Computed values

| Compound | System | Theory | Result |
|---|---|---|---|
| prereactive complex in the gas-phase abstraction reaction of H atoms with RhH(CO)₄ forming Rh(CO)₄ and H₂ | spin doublet | ωB97X-D3(BJ) | Rh-H bond length (bond that breaks during the reaction) 1.58 Å; Rh-H Mayer bond order (bond broken by the reaction) 0.78; interatomic distance for the H-H bond made in the reaction 3.22 Å; bond order (Mayer) of the H-H bond created by the reaction 0.00 |
| transition state for the gas-phase abstraction reaction RhH(CO)₄ + H → Rh(CO)₄ + H₂ | doublet reaction channel | ωB97X-D3(BJ) | length of the breaking Rh–H bond 1.59 Å; bond order (Mayer) of the Rh–H bond undergoing cleavage 0.74; d(H–H) of the forming bond 1.73 Å; Mayer bond order for the newly forming hydrogen–hydrogen bond 0.05 |
| gas-phase conversion of RhH(CO)₄ to Rh(CH₃O)(CO)₄ via protonolysis by CH₃OH with release of H₂ | - | ωB97X-D3(BJ) | R_Rh–H (reacting bond in reactant 1) 1.58 Å; Mayer's bond order for the reacting rhodium-hydrogen bond in the first-listed reactant 0.78; Hirshfeld charge of Rh in the first reactant 0.16 e; second reactant's reacting H–O bond length 0.96 Å; Mayer bond order (MBO) of the reactive H–O bond in the second reactant 0.98 |
| the gas-phase ligand exchange Rh(CH2CHCH2)(CO)2 + AlH3 → RhH(CO)2 + AlH2(CH2CHCH2) | - | ωB97X-D3(BJ) | distance between the newly bonded Rh and H atoms in the first product 1.52 Å; first-product Mayer bond order for the newly created Rh–H bond 0.92; Rh Hirshfeld charge (first product) 0.08 e; r_Al–C (new bond in product 2) 2.01 Å; Mayer bond order of the second product's new aluminum–carbon bond 1.56; Hirshfeld partial charge q(Al) in the second product 0.39 e |